{"formula": "NH₂ on the bare copper (111) surface", "case": "molecular adsorption, coverage 1.14 nm⁻²", "xc": "rev-vdW-DF2", "shortest bond from adsorbate N to surface Cu [Å]": 1.98}